* reaction Ru(CH2CHCH2)2(cod)* → Ru(CH2CHCH2)(CH2CCH2)(cod)* + H* on Ru(0001) precovered with 1.9 CH2CHCH2 per nm², 1.59 nm² cell, cod: 1,5-cyclooctadiene: harmonic transition-state theory on RPBE//rev-vdW-DF2 (remark: may be too fast, as any rise to the separated fragments isn't counted; the reactant is unbound in this method, so this means little) log10(k$_{f}$/s⁻¹) at 200 °C 6.6, log10(k$_{f}$/s⁻¹) at 300 °C 7.8, log10(k$_{f}$/s⁻¹) at 400 °C 8.7
* the reaction AlH(EtCp)* → AlH* + (EtCp)* on Al-terminated NiAl(100): harmonic transition-state theory on optB88-vdW//rev-vdW-DF2 (remark: the same calculation in rev-vdW-DF2 missed its lab check on barriers; an adsorbate's ring lies on the surface, and has nearly left its metal; the barrier may be far too high, as the path may not begin at the reactant's lowest pose; no saddle, as the path falls straight to the products) log10(k$_{f}$/s⁻¹) at 200 °C 7.2, log10(k$_{f}$/s⁻¹) at 300 °C 8.3, log10(k$_{f}$/s⁻¹) at 400 °C 9.1
* AlH$_{3}$(N(CH$_{3}$)$_{3}$)(a) → AlH$_{2}$(N(CH$_{3}$)$_{3}$)(a) + H(a) over Rh (111) at an Al precoverage of 11.9 per nm², surface cell area 1.01 nm²: harmonic transition-state theory on r²SCAN+rVV10//rev-vdW-DF2 (remark: the same calculation in rev-vdW-DF2 missed its lab check on clean surfaces' barriers; the barrier may be too high, as the path starts above the reactants' lowest state; the surface itself rearranges; the layer rearranges into a higher form than its reference, and a lower one may exist; the search may have missed a lower arrangement of the layer; the slab's lower magnetic state isn't used; may be too fast, as any rise to the separated fragments isn't counted) log10(k$_{f}$/s⁻¹) at 200 °C 12.1, log10(k$_{f}$/s⁻¹) at 300 °C 12.3, log10(k$_{f}$/s⁻¹) at 400 °C 12.4, common logarithm of the reaction probability per molecule striking the surface from the gas at 300 °C 0.0
* loss of the cyclo-CCHCHCHCH ligand from Mo(cyclo-CCHCHCHCH)(CO)2(NO)* to the Mo(110) surface, leaving Mo(CO)2(NO)*: harmonic transition-state theory on r²SCAN+rVV10//rev-vdW-DF2 (remark: the same calculation in rev-vdW-DF2 missed its lab check on barriers; a ligand is bound by another atom than usual; an adsorbate's ring lies on the surface, and has nearly left its metal; the barrier may be far too high, as the path may not begin at the reactant's lowest pose) log10(k$_{f}$/s⁻¹) at 200 °C -2.1, log10(k$_{f}$/s⁻¹) at 300 °C 0.5, log10(k$_{f}$/s⁻¹) at 400 °C 2.4
* the reaction CH3C(CH)O* → CH3CCH* + O* on Ir(100): harmonic transition-state theory on optB88-vdW//rev-vdW-DF2 (remark: the same calculation in rev-vdW-DF2 missed its lab check on barriers) log10(k$_{f}$/s⁻¹) at 200 °C 3.6, log10(k$_{f}$/s⁻¹) at 300 °C 5.2, log10(k$_{f}$/s⁻¹) at 400 °C 6.4, lg(k$_{rev}$/s⁻¹) at 300 °C, site-normalised, unit coverages 1.6
* AlH$_{2}$(CH$_{3}$)(ads) → AlH$_{2}$(ads) + CH$_{3}$(ads) on Al-terminated ZrAl3-type ZrAl$_{3}$(110): harmonic transition-state theory on optB88-vdW//rev-vdW-DF2 (remark: the same calculation in rev-vdW-DF2 missed its lab check on barriers) log10(k$_{f}$/s⁻¹) at 200 °C 7.1, log10(k$_{f}$/s⁻¹) at 300 °C 8.1, log10(k$_{f}$/s⁻¹) at 400 °C 8.8, lg(k$_{rev}$/s⁻¹) at 300 °C, site-normalised, unit coverages 11.9, common logarithm of the reaction probability per molecule striking the surface from the gas at 300 °C 0.0
* reaction Si3H8* → SiH3SiH2SiH2* + H* on Si-terminated C54-TiSi2(111) precovered with 3.9 (Cp) per nm², surface cell area 1.82 nm²: harmonic transition-state theory on r²SCAN+rVV10//rev-vdW-DF2 (remark: the same calculation in rev-vdW-DF2 missed its lab check on clean surfaces' barriers; it may split as it lands; the layer has a lower arrangement that the search missed; the barrier may be too high, as the path starts above the reactants' lowest state; the barrier may be too low, as DFT didn't follow the whole path) log10(k$_{f}$/s⁻¹) at 200 °C -6.9, log10(k$_{f}$/s⁻¹) at 300 °C -3.7, log10(k$_{f}$/s⁻¹) at 400 °C -1.4
* CH$_{3}$C(O)CHC(CH$_{2}$)O(ads) → CH$_{3}$C(O)CHCCH$_{2}$(ads) + O(ads) on Si-terminated IrSi(011), axes b < a < c, at an Si precoverage of 15.3 nm⁻², surface cell area 1.57 nm²: harmonic transition-state theory on r²SCAN+rVV10//rev-vdW-DF2 (remark: the same calculation in rev-vdW-DF2 missed its lab check on clean surfaces' barriers; the surface itself rearranges; an adsorbed state may be short-lived; the barrier may be too high, as the path starts above the reactants' lowest state; the layer is metastable) log10(k$_{f}$/s⁻¹) at 200 °C 1.7, log10(k$_{f}$/s⁻¹) at 300 °C 3.8, log10(k$_{f}$/s⁻¹) at 400 °C 5.2
* reaction SiH3N(CH3)2* → SiH2N(CH3)2* + H* on Si-terminated MnP-type RhSi(011) (axes b < a < c) precovered with 3.8 CH2CHCH2 per nm², surface cell area 1.58 nm²: harmonic transition-state theory on rev-vdW-DF2 (remark: this method missed its lab check on clean surfaces' barriers; the layer rearranges into a higher form than its reference, and a lower one may exist; an adsorbed state may be short-lived; it may split as it lands; the layer has a lower arrangement that the search missed; may be too fast, as any rise to the separated fragments isn't counted) log10(k$_{f}$/s⁻¹) at 200 °C 13.0, log10(k$_{f}$/s⁻¹) at 300 °C 13.1, log10(k$_{f}$/s⁻¹) at 400 °C 13.1
* reaction Al(CH3CH(CH2)CH3)I2* → AlI2* + CH3CH(CH2)CH3* on Al/Cu-terminated η2-CuAl(001) (axes b < c < a): harmonic transition-state theory on RPBE//rev-vdW-DF2 log10(k$_{f}$/s⁻¹) at 200 °C 5.9, log10(k$_{f}$/s⁻¹) at 300 °C 7.0, log10(k$_{f}$/s⁻¹) at 400 °C 7.8, lg(k$_{rev}$/s⁻¹) at 300 °C, site-normalised, unit coverages 8.5, common logarithm of the reaction probability per molecule striking the surface from the gas at 300 °C -1.6
* the reaction Ta(N(CH3)2)4(NH2)* → Ta(N(CH3)2)3(NH2)* + N(CH3)2* on N-terminated ε-TaN(10-11): harmonic transition-state theory on optB88-vdW//rev-vdW-DF2 (remark: the same calculation in rev-vdW-DF2 missed its lab check on barriers) log10(k$_{f}$/s⁻¹) at 200 °C 8.0, log10(k$_{f}$/s⁻¹) at 300 °C 8.8, log10(k$_{f}$/s⁻¹) at 400 °C 9.4, lg(k$_{rev}$/s⁻¹) at 300 °C, site-normalised, unit coverages -11.3
* reaction Hf(CH3O)(MeCp)2N* → Hf(CH3O)(MeCp)2* + N* on Hf/N-terminated HfN(100): harmonic transition-state theory on optB88-vdW//rev-vdW-DF2 (remark: the same calculation in rev-vdW-DF2 missed its lab check on barriers) log10(k$_{f}$/s⁻¹) at 200 °C -15.9, log10(k$_{f}$/s⁻¹) at 300 °C -10.9, log10(k$_{f}$/s⁻¹) at 400 °C -7.3, lg(k$_{rev}$/s⁻¹) at 300 °C, site-normalised, unit coverages 9.0